DFT results

gaseous Y(OMe)3, name: trimethoxoyttrium; binary-encounter-Bethe (BEB) theory on Hartree-Fock orbitals with an ωB97M-V threshold (remark: not checked against measurements; its ionization threshold is unsure; Hartree-Fock's electronic state may differ from DFT's); maximum total electron-impact ionization cross section 17.7 Å²; energy of the electron-impact ionisation cross-section maximum 83 eV
gaseous TiF4(SMe2), name: (dimethyl sulfide)tetrafluorotitanium; binary-encounter-Bethe (BEB) theory on Hartree-Fock orbitals with an ωB97M-V threshold (remark: not checked against measurements; Hartree-Fock's electronic state may differ from DFT's); maximum total electron-impact ionization cross section 14.5 Å²; energy of the electron-impact ionisation cross-section maximum 96 eV
gaseous NbCl4(SMe), name: tetrachloro(methanethiolato)niobium; binary-encounter-Bethe (BEB) theory on Hartree-Fock orbitals with an ωB97M-V threshold (remark: not checked against measurements; Hartree-Fock's electronic state may differ from DFT's); maximum total electron-impact ionization cross section 21.7 Å²; energy of the electron-impact ionisation cross-section maximum 72 eV
gaseous Sn(nBu)Cl3, name: butyltrichlorotin; binary-encounter-Bethe (BEB) theory on Hartree-Fock orbitals with an ωB97M-V threshold (remark: not checked against measurements); maximum total electron-impact ionization cross section 22.3 Å²; energy of the electron-impact ionisation cross-section maximum 72 eV
gaseous HfMe3, name: trimethylhafnium; binary-encounter-Bethe (BEB) theory on Hartree-Fock orbitals with an ωB97M-V threshold (remark: not checked against measurements; Hartree-Fock's electronic state may differ from DFT's); maximum total electron-impact ionization cross section 14.4 Å²; energy of the electron-impact ionisation cross-section maximum 67 eV
gaseous SnH(OMe)3, name: hydridotrimethoxotin; binary-encounter-Bethe (BEB) theory on Hartree-Fock orbitals with an ωB97M-V threshold (remark: not checked against measurements); maximum total electron-impact ionization cross section 16.2 Å²; energy of the electron-impact ionisation cross-section maximum 83 eV
gaseous SeH(OtBu), name: (tert-butoxo)hydridoselenium; binary-encounter-Bethe (BEB) theory on Hartree-Fock orbitals with an ωB97M-V threshold (remark: not checked against measurements); maximum total electron-impact ionization cross section 16.0 Å²; energy of the electron-impact ionisation cross-section maximum 75 eV
gaseous Ga(GeH3)Cl2, name: dichloro(germyl)gallium; binary-encounter-Bethe (BEB) theory on Hartree-Fock orbitals with an ωB97M-V threshold (remark: not checked against measurements); maximum total electron-impact ionization cross section 13.1 Å²; energy of the electron-impact ionisation cross-section maximum 68 eV
gaseous BF2Cl, name: chlorodifluoroborane; binary-encounter-Bethe (BEB) theory on Hartree-Fock orbitals with an ωB97M-V threshold (remark: not checked against measurements); maximum total electron-impact ionization cross section 5.94 Å²; energy of the electron-impact ionisation cross-section maximum 96 eV
gaseous Cd(OH), name: hydroxocadmium; binary-encounter-Bethe (BEB) theory on Hartree-Fock orbitals with an ωB97M-V threshold (remark: not checked against measurements); maximum total electron-impact ionization cross section 6.23 Å²; energy of the electron-impact ionisation cross-section maximum 87 eV
gaseous TeHF, name: fluorohydridotellurium; binary-encounter-Bethe (BEB) theory on Hartree-Fock orbitals with an ωB97M-V threshold (remark: not checked against measurements); maximum total electron-impact ionization cross section 5.91 Å²; energy of the electron-impact ionisation cross-section maximum 68 eV
gaseous Co(C2Me2)(CO)(NO), name: (2-butyne)(carbonyl)(nitrosyl)cobalt; binary-encounter-Bethe (BEB) theory on Hartree-Fock orbitals with an ωB97M-V threshold (remark: not checked against measurements; its ionization threshold is unsure; Hartree-Fock's electronic state may differ from DFT's; spin-contaminated); maximum total electron-impact ionization cross section 16.7 Å²; energy of the electron-impact ionisation cross-section maximum 91 eV